Calculated properties

BaPbHgO$_{2}$Cl$_{2}$ (Cm) by GW (G0W0 from r2SCAN) -> theoretical band gap 4.3 eV
V$_{2}$GaGe (P6$_{3}$/mmc) by HSE06 -> theoretical band gap 0.0 eV
scheelite-type zirconium germanate, +2.25% shear, axes [100] and [001] by HSE06 -> theoretical band gap 5.8 eV
BaCr2O5 (Pmmn) by HSEsol -> theoretical band gap 2.7 eV
Tl2PdO2 (Immm) by LDA -> theoretical band gap 0.0 eV
Ti$_{3}$MoRh$_{2}$ (P$\bar{3}$m1) by AM05 -> theoretical band gap 0.0 eV
NbRu$_{4}$Al (F$\bar{4}$3m) by HSE06 -> theoretical band gap 0.0 eV
Ga$_{3}$AlAs$_{3}$Sb (R3m) by B3PW91 -> theoretical band gap 1.0 eV
Li12As2BiP (Imm2), -1.2% uniaxial strain along [010] by HSE06 -> theoretical band gap 0.9 eV
InGaB2As4 (P1), on the lattice of InGaB2P4 by r²SCAN -> theoretical band gap 0.2 eV
InNbP$_{2}$O$_{8}$ (C2/m) by HSE06 -> theoretical band gap 3.1 eV
NbMoCu$_{3}$Al$_{3}$ (Pmm2) by OFR2 -> theoretical band gap 0.0 eV
Mg2Sc6O (Fm-3m), -1.2% biaxial strain in the (001) plane by HSE06 -> theoretical band gap 0.0 eV
PbS (lead sulfide) (Cmcm), at 8 gigapascals by HSE06 -> theoretical band gap 1.3 eV [measured: PbS (phase not stated) at ambient pressure: band gap = 0.41 eV (direct, bulk)]
CrCd$_{3}$Te$_{4}$ (P$\bar{4}$3m) by PBEsol+DMFT -> theoretical band gap 0.0 eV
CsGeBiI$_{6}$ (P312) by r2SCAN+D3(BJ) -> theoretical band gap 2.7 eV